DFT results

At the r2SCAN level, the Sr3BaGe2 (10-2) surface (P21/m) shows a surface energy γ of 0.61 J/m2.
According to r²SCAN+rVV10, the AgLiKSbSe4 (301) surface (I-4) (remark: perhaps lowered by a distortion) has a surface energy γ of 0.37 J/m2.
According to r2SCAN, the (101) surface of AlOF (Pnma) has a surface energy γ of 1.06 J/m2.
According to r2SCAN, the antiperovskite AuCa3N (211) surface has a surface energy γ of 0.84 J/m2.
According to r2SCAN, the Be3Cu (10-14) surface (R3m) has a surface energy γ of 2.54 J/m2.
At the r2SCAN level, the (110) surface of Ba31CaTi7SiN32 (P1) shows a surface energy γ of 0.58 J/m2.
According to r2SCAN, the (310) surface of CdBe2Se3 (Cmc21) has a surface energy γ of 0.42 J/m2.
At the r²SCAN+rVV10 level, the In8As7PS32 (120) surface (P-4) shows a surface energy γ of 0.43 J/m2.
According to r2SCAN, the Hf12N13 (130) surface (I4/m) has a surface energy γ of 1.80 J/m2.
According to PBEsol, the V2Hf3N6 (0001) surface (R-3m) has a surface energy γ of 0.96 J/m2.
According to r2SCAN, the Lu4Ca3O9 (001) surface (C2/m) has a surface energy γ of 1.20 J/m2.
According to r2SCAN, a (11-22)-oriented surface of pentatitanium trisilicide (Ti5Si3) (P63/mcm) has a surface energy γ of 2.17 J/m2.
At the r2SCAN level, the Ni3Sc (0001) surface (R-3m) shows a surface energy γ of 2.10 J/m2.
At the r²SCAN+rVV10 level, the NaSbSe2 (10-14) surface (R-3m) shows a surface energy γ of 0.31 J/m2.
At the r²SCAN+rVV10 level, the Th2CsAs2P (01-12) surface (P3m1) shows a surface energy γ of 0.74 J/m2.
According to r2SCAN, the Cd8Ag6Pt3Ba2 (10-14) surface (R-3m) has a surface energy γ of 0.85 J/m2.
At the r2SCAN level, the GaHf3N (011) surface (Cmcm) shows a surface energy γ of 2.15 J/m2.
According to r2SCAN, the ZnLaPO (103) surface (P4/nmm) (remark: may be polar) has a surface energy γ of 0.94 J/m2.
According to r²SCAN+rVV10, the BiLi7S2 (101) surface (Pnma) (remark: may be polar) has a surface energy γ of 0.71 J/m2.
At the r2SCAN level, the Au3NiCa4 (110) surface (Cm) (no spin) shows a surface energy γ of 0.68 J/m2.
According to r2SCAN, the orthorhombic Ni2BaP4 (211) surface (no spin) has a surface energy γ of 0.68 J/m2.
According to r2SCAN, the LaPbCaOF5 (01-11) surface (P3m1) has a surface energy γ of 0.46 J/m2.
At the r²SCAN+rVV10 level, the half-Heusler PdYSb (110) surface (F-43m) shows a surface energy γ of 1.45 J/m2.
At the r2SCAN level, the Ru2Hf2La3CaO12 (1-10) surface (P1) shows a surface energy γ of 1.40 J/m2.
At the r²SCAN+rVV10 level, the (102) surface of Mg2SnGeAs4 (I-42m) shows a surface energy γ of 0.73 J/m2.
According to r²SCAN+rVV10, the (100) surface of ZnPd3F8 (Cmmm) has a surface energy γ of 0.71 J/m2.
According to r²SCAN+rVV10, the (130) surface of Cs2MgSe2 (Ibam) has a surface energy γ of 0.28 J/m2.
At the r²SCAN+rVV10 level, the (110) surface of NiIrGa2 (Fm-3m) (no spin) shows a surface energy γ of 1.30 J/m2.
At the r²SCAN+rVV10 level, the Ti16N17 (-132) surface (P-1) shows a surface energy γ of 1.80 J/m2.
According to r2SCAN, the Zr11HgPb12O36 (010) surface (P1) (remark: may be polar) has a surface energy γ of 0.84 J/m2.
According to r2SCAN, the Os2TaZr (110) surface (Fm-3m) has a surface energy γ of 1.90 J/m2.
At the r2SCAN level, the SnGe2Si (110) surface (I-42d) shows a surface energy γ of 1.08 J/m2.